Calculated properties

| Compound | System | Method | Remark | Result |
|---|---|---|---|---|
| Si(110):H (one H per top Si atom) after 7.2 nm⁻² of the H is displaced by Cl | reaction H(surface) + 1/2 Cl2(g) → Cl(surface) + 1/2 H2(g), 1.25 nm² cell | RPBE//r2SCAN+rVV10 | r2SCAN+rVV10 missed its lab check on metals | mean reaction energy between zero coverage and this coverage -1.29 eV |
| initially bare amorphous HfO2, after replacing 2.5 O per nm² by 2 Br each | reaction O(surface) + Br2(g) → 2 Br(surface) + 1/2 O2(g), 1.20 nm² cell | RPBE//r2SCAN+rVV10 | not checked against measurements; a rebuilt layer, which a real surface needn't reach; one patch of a glass that a learned potential made | mean reaction energy between zero coverage and this coverage 0.49 eV |
| AlN(10-10), with one OH on each top Al and one H on each top N, after adsorbing 4.3 HCl per nm² | reaction HCl(g) → HCl(surface, split or whole), 0.93 nm² cell | r2SCAN+rVV10 | not checked against measurements; a rebuilt layer, which a real surface needn't reach; the starting surface has a lower form | mean reaction energy between zero coverage and this coverage -1.23 eV; average reaction energy from 2.2 per nm² to this coverage -1.28 eV |
| Cu(111) + 4.6 Br/nm² (adsorbed on the bare surface) | reaction Br(g) → Br(surface), 0.66 nm² cell | r2SCAN+rVV10 | this method missed its lab check | mean reaction energy between zero coverage and this coverage -3.38 eV |
| α-cristobalite SiO2(101) with 4.9 F per nm², after replacing 2.5 O per nm² by 2 F each | reaction O(surface) + F2(g) → 2 F(surface) + 1/2 O2(g), 1.63 nm² cell | rev-vdW-DF2//r2SCAN+rVV10 | not checked against measurements | mean reaction energy between zero coverage and this coverage -3.78 eV |
| (0001) face of β-Si3N4 (6.0 NH2 + 6.0 NH per nm²) after adsorption of 4.0 HCl per nm² | reaction HCl(g) → HCl(surface, split or whole), 1.50 nm² cell | RPBE//r2SCAN+rVV10 | not checked against measurements | mean reaction energy between zero coverage and this coverage -0.60 eV; average reaction energy from 2.7 per nm² to this coverage -0.24 eV |
| Al(110) + 8.9 F/nm² (adsorbed on the bare surface) | reaction 1/2 F2(g) → F(surface), 0.90 nm² cell | rev-vdW-DF2//r2SCAN+rVV10 | r2SCAN+rVV10 missed its lab check; a rebuilt layer, which a real surface needn't reach | mean reaction energy between zero coverage and this coverage -4.55 eV; average reaction energy from 6.7 per nm² to this coverage -4.52 eV |
| Ir(111) + 5.2 F/nm² (adsorbed on the bare surface) | reaction F(g) → F(surface), 0.76 nm² cell | r2SCAN+rVV10 | this method missed its lab check | mean reaction energy between zero coverage and this coverage -3.50 eV |